DFT results

Crystal  Case  Method  Remark  Result
clean m-HfO<sub>2</sub>(001)  surface O atom (bonded to 2 Hf, and to Ta of the adsorbate; 0.2 Å above the adsorbate-free surface's top heavy atom; one of 2 alike) beside reacted TaCl5 (split into Cl4Ta (on Hf and O) and Cl (on Hf)), adsorption density 0.95 nm⁻²  r²SCAN ΔSCF on r²SCAN+rVV10 geometries  its lab check passed, but had no case like this; the surface is metastable, as it has a lower form; other products may be lower  O 1s BE (vs. E<sub>vac</sub> of the adsorbate-free surface, one-point calibration to experiment) 536.01 eV; O 1s chemical shift referenced to the substrate's own O 1s line -0.04 eV; initial-state O 1s chemical shift referenced to the substrate signal 0.06 eV; relaxation contribution to the O 1s chemical shift with respect to the substrate peak -0.10 eV
silanol-terminated SiO<sub>2</sub> (α-cristobalite, (101) face) with 4.9 single ≡Si–OH sites per nm²  surface O atom (bonded to H and Si, and to Zr of the adsorbate; 0.1 Å above the adsorbate-free surface's top heavy atom) beside the adsorbed product of the step O-Zr(NMe2)3* + H → O-Zr(NMe2)2(NMeCH2)* + H2 (earlier: Zr(NMe2)4 binds at O-H and loses NMe2 as HNMe2), adsorption density 0.61 nm⁻²  PBEsol ΔSCF on r²SCAN+rVV10 geometries  its lab check passed, but had no case like this; the product may have lower forms  O 1s BE (vs. E<sub>vac</sub> of the adsorbate-free surface, one-point calibration to experiment) 538.87 eV; O 1s chemical shift referenced to the substrate's own O 1s line 0.92 eV